Simulation summary

## RuLaLi2O6 (Fm-3m, no. 225)
BEEF-vdW results
average volume per atom: 15 Å³/atom

## Ni2GeO4 (Fd-3m)
r²SCAN results
average volume per atom: 10 Å³/atom

## PbZrBaO5 (C2/c, no. 15)
GGA-PBEsol results
average volume per atom: 17 Å³/atom

## Zr2S (P63/mmc, no. 194), at 7.5 GPa
r²SCAN results
a-axis lattice constant: 3.375 angstrom
c: 11.77 angstrom
density ρ: 6.135 g cm⁻³
avg. NN distance rNN: 2.611 angstrom
shortest S–X distance (X in the first shell): 2.611 angstrom
longest S–neighbour distance in the first coordination sphere: 2.611 angstrom

## C2H4O2SSe (Pc), at 1.5 GPa
rVV10 results
remark: without LO-TO splitting
highest phonon wavenumber at q = 0 (without LO–TO splitting): 3125 cm⁻¹

## ZrTe2 (P63mc, no. 186), +3.6% uniaxial strain along [11-20]
r2SCAN+D3(BJ) results
average volume per atom: 32 Å³/atom

## CdHfPd2 (Fm-3m)
BLYP results
density of states within about 0.2 eV of the Fermi energy: 0.651 states/eV per atom
average electron speed at the Fermi level: 5.479 10⁵ m/s
Voigt–Reuss–Hill shear modulus: 32.48 GPa
Hill Young's modulus EH: 89.69 GPa
elastic constant C11: 149.1 GPa
elastic constant C12: 113.6 GPa

## Cu11Ir (P-62m, no. 189), +3% biaxial strain in the (11-20) plane
r²SCAN results
remark: doubtful
E_strain: 13.86 meV atom⁻¹